With r2SCAN, we obtain for an isolated 1.09 nm thick (110) slab of tetragonal Ru$_{2}$Al$_{3}$ (I4/mmm) (thickness of 5 atomic planes) a N(E$_{F}$) of 0.407 states/(eV atom).
With r²SCAN with a full core hole, we obtain for an O atom (neighbours Zn at 1.97 Å (which has 4 O), In at 2.09 Å (5 O), In at 2.17 Å (6 O), In at 2.28 Å (5 O)) in amorphous In-Zn-O with In:Zn = 1:2 (pristine structure from quench run 6, 1 eV line broadening, absolute energy scale set by the measured peak of ZnO) (remark: not checked against measurements; a learned potential made the glass) a cross section at the 1st of 2 maxima in the O K-edge NEXAFS spectrum of 0.73 Mb and a X-ray absorption cross-section σ at the 2nd of 2 O K-edge peaks of 1.14 Mb.
Calculations on a pair made of interstitial B and a Ru vacancy in cubic RuSi (ruthenium monosilicide) (Pm$\bar{3}$m) with r2SCAN yield an Ω$_{rel}$ (supercell size: 216 sites) of 5.1 Å^3, a minimum interatomic distance between the defect atom and Si of 1.84 Å, a separation between the B defect and the vacancy center of 1.91 Å and a Q$_{Bader}$(B), defect atom of -1.63 e.
With RPBE//rev-vdW-DF2, we obtain for C2H2 adsorbed on Al/Cu-terminated θ-CuAl2(101) (remark: the same calculation in rev-vdW-DF2 missed its lab check) an adsorption energy, with more negative values meaning stronger binding of -1.45 eV and an E$_{form}$ using CH$_{4}$ gas and H$_{2}$ gas as references of 3.08 eV.
With rev-vdW-DF2, we obtain for P/Mo(111) (1.9 phosphorus atoms per square nanometre, energetically most favourable site) a P vibrational frequency (lowest of three modes, frozen lattice) of 120 1/cm, a second lowest of the three P normal-mode frequencies in a rigid host of 125 1/cm and a vibrational wavenumber of P in the frozen host (highest of its three modes) of 282 1/cm.
Calculations on acetylacetone (enol) adsorbed on hydroxylated monoclinic ZrO2(001), with 7.5 bridging OH per nm² (coverage 0.93 per nm², reacted: split into C5H7O2 (on Zr) and H (on O), 1 O-H bond opened) with ωB97M-V//r²SCAN+rVV10 (remark: not checked against measurements; other products may be lower) yield an E$_{ads}$ for reactive adsorption from the gas phase (negative if exothermic) of -1.40 eV.
Calculations on gaseous HfH (name: hafnium monohydride) with binary-encounter-Bethe (BEB) theory on G0W0 levels//ωB97X-D3(BJ) (remark: not checked against measurements) yield an electron-impact ionisation rate coefficient for Maxwellian electrons at kT = 2 eV of 2.1e-15 m³/s, an electron-impact ionisation rate coefficient for Maxwellian electrons at kT = 3 eV of 8.9e-15 m³/s, an electron-impact ionisation rate coefficient for Maxwellian electrons at kT = 5 eV of 3.2e-14 m³/s and an electron-impact ionisation rate coefficient for Maxwellian electrons at kT = 10 eV of 9.7e-14 m³/s.
Calculations on the aqueous cleavage of the Y-O bond of Y(OH)2(H2O)-OY(OH)2(H2O) (a cluster model of Y2O3) by HF (3 further explicit waters, etchant at 1 mol/L, a path on which the metal first binds the new group) with ωB97M-V/C-PCM//B3LYP-D4 (remark: this method missed its lab check; the change with temperature is unreliable; the metal has fewer neighbors than in many solids, so may react far more easily than its film; the metal may hold too few waters; ωB97M-V's barriers on metals are below measured ones; forms with a further bridge, which can be much lower, were left out) yield a log10 k (Eyring, per bond, k in s⁻¹, 80 °C, 1 M etchant) of 3.7.